Simulation summary

Crystal	Space group	System	Method	Remark	Result
CuSrTeF	No. 129	-	r2SCAN+D3(BJ)	-	hole effective mass (harmonic mean over directions) 0.542 m_e
CuAg4Cl5	No. 160	+2.4% equibiaxial strain in (0001)	r2SCAN	-	hole effective mass (harmonic mean over directions) 1.547 m_e; E_strain 1.272 meV/atom; mean in-plane stress σ_∥ (positive = tensile) 0.441 GPa
C30H20OS	P-1	-	r2SCAN+D3(BJ)	doubtful	hole effective mass (harmonic mean over directions) 3.075 m_e
C10H4Cl2N2S	No. 2	at a pressure of 1.5 GPa	HSE06+D3	doubtful	hole effective mass (harmonic mean over directions) 1.419 m_e
LiLuO2	I41/amd	-	AM05	-	hole effective mass (harmonic mean over directions) 0.865 m_e
H8N2ClF	No. 216	at a pressure of 2.5 GPa	HSE06	doubtful: two programs disagree under PBEsol	hole effective mass (harmonic mean over directions) 1.695 m_e
Mg8SeTe7	No. 42	-1.5% equibiaxial strain in (100)	r2SCAN+D3(BJ)	-	hole effective mass (harmonic mean over directions) 0.507 m_e
AlHgBr4	No. 2	-	TASK	-	hole effective mass (harmonic mean over directions) 1.371 m_e
CaTl2Se2O8	R-3m	-	r2SCAN+rVV10	doubtful	hole effective mass (harmonic mean over directions) 1.921 m_e
NbCs2O3F	No. 107	-	vdW-DF2	-	hole effective mass (harmonic mean over directions) 1.861 m_e
C5H4N2O3S2	P-1	-1.2% biaxial strain in the (001) plane	r2SCAN	-	hole effective mass (harmonic mean over directions) 1.796 m_e
ZrCa2O4	No. 139	-	PBEsol	-	hole effective mass (harmonic mean over directions) 1.365 m_e